Within rVV10, As substituting for S (site 2 of 3) in Ge8S3Se5 [Pm] (1 in 6) is found to have a ΔE_sub of 1.53 eV.
Within B1WC, H₈CdC₄N₆S₄ [P1̄] is found to have a calculated maximum gap around the Fermi energy of 4.616 eV and a calculated HOMO-LUMO gap of 4.616 eV.